r2SCAN run on a Si vacancy near the interface of Si3N4 on Si(001), 9.3 Å into the Si from interface 2, at a site bonded to 4 Si (remark: one site in one model; a nearby site is lower; a lower state of another sort isn't counted; the same calculation in HSE06 missed its lab check) finished: effective correlation energy U (charge +1) = 0.16 eV
HSE06 run on +2 charge state of the peroxide created when holes self-trap in amorphous 10:1:1 In-Ga-Zn oxide, on atoms within a few Å of an O site at the VBM, initial O–In bond lengths 2.04, 2.06 and 2.11 Å (remark: a learned potential made the glass; not checked against measurements, and a related check on crystals missed; a single hole may be bound too weakly; one site in one model) finished: effective correlation energy U = -0.91 eV
HSE06 run on a-In-Ga-Zn-O (In:Ga:Zn = 2:1:2) containing an O_i defect, site whose relaxed q = 0 state is a peroxy group, bonds in Å: first O to Zn 1.95 and In 2.14, second O to In 2.17 and 2.34 (remark: a learned potential made the glass; not checked against measurements, and a related check on crystals missed; a single hole may be bound too weakly; one site in one model) finished: effective correlation energy U = -0.94 eV
HSE06 run on N on O's site in amorphous In-Ga oxide (In:Ga = 1:1), at an O site originally bonded to Ga at 1.84 Å, Ga at 1.86 Å, In at 2.08 Å (remark: a learned potential made the glass; not checked against measurements, and a related check on crystals missed; a single hole may be bound too weakly; one site in one model) finished: effective correlation energy U = -0.03 eV
HISS run on interstitial H near the interface of fully strained Si₀.₅Ge₀.₅ on Si(001), 4.1 Å on the Si side of interface 1, coordinated by 2 Si at charge +1 and by 1 Si at charge -1 (remark: one site in one model; the same calculation in HSE06 missed its lab check) finished: effective correlation energy U (charge 0) = -0.26 eV
TASK run on an O vacancy near the interface of Al2O3 on Al0.25Ga0.75N(0001), 4.8 Å into the amorphous Al2O3 from interface 1, the Ga face, (0001), of Al0.25Ga0.75N against Al2O3, at a site bonded to 3 Al (remark: one site in one model; a nearby site is lower; a lower state of another sort isn't counted; not converged with the cell's size; a lower structure may be missing; the same calculation in HSE06 missed its lab check) finished: effective correlation energy U (charge +1) = 0.58 eV
r2SCAN run on N on O's site in amorphous In2O3, at an O site originally bonded to In at 2.06 Å, In at 2.13 Å, In at 2.21 Å, In at 2.44 Å (remark: a learned potential made the glass; not checked against measurements, and a related check on crystals missed; a single hole may be bound too weakly; one site in one model; in a larger cell the conduction band may take its electrons) finished: effective correlation energy U = -0.13 eV
HSE06 run on molecule of O₂ occupying an interstice in an amorphous oxide of Ga and Zn in the atomic ratio 5:1, site beside a cavity, triplet O₂ when q = 0, no metal–O bond at either end (remark: a learned potential made the glass; not checked against measurements, and a related check on crystals missed; one site in one model) finished: effective correlation energy U = 0.44 eV
HISS run on nitrogen substituting for oxygen in amorphous indium gallium zinc oxide (In:Ga:Zn = 5:1:6), at the oxygen site whose three bonds to indium measured 2.14, 2.20 and 2.21 Å before defect formation (remark: a learned potential made the glass; not checked against measurements, and a related check on crystals missed; a single hole may be bound too weakly; one site in one model) finished: effective correlation energy U = -0.44 eV
TASK run on H interstitial near the nitrided SiO₂/4H-SiC interface on the polar (0001) and (000-1) faces, Si-face 4H-SiC(0001) with nitrided SiO₂, in the amorphous SiO₂ 3.5 Å from interface 1, coordinated to 1 O at charge +1 and 1 Si at charge -1 (remark: one site in one model; its depth differs with its charge; the same calculation in HSE06 missed its lab check) finished: effective correlation energy U (charge 0) = -1.12 eV
HSE06 run on O vacancy near the interface of Hf₀.₅Zr₀.₅O₂/SiO₂ on the (001) surface of Si, 0.4 Å into the amorphous SiO2 from interface 3, the second interface of SiO2 with Hf0.5Zr0.5O2, at a site bonded to 1 Hf + 1 Si + 1 Zr (remark: one site in one model; not converged with the cell's size; this method missed its lab check) finished: effective correlation energy U (charge +1) = -2.10 eV
HISS run on O vacancy near the interface of SiO2 on Si(001) under 1.5% biaxial tension, z = 2.7 Å into a-SiO₂ (z = 0 at interface 1), bonding neighbors: 2 Si (remark: one site in one model; not converged with the cell's size; the same calculation in HSE06 missed its lab check) finished: effective correlation energy U (charge +1) = -2.96 eV